First-principles data

Task: estimate the PBEsol result for diffusive transport of B in a bulk bcc Mo matrix (remark: the same calculation in r2SCAN missed its lab check).
Answer: migration barrier of the interstitial B 1.24 eV

Task: estimate the PBEsol result for diffusive transport of B in a bulk bcc W matrix (remark: the same calculation in r2SCAN missed its lab check).
Answer: migration barrier of the interstitial B 1.60 eV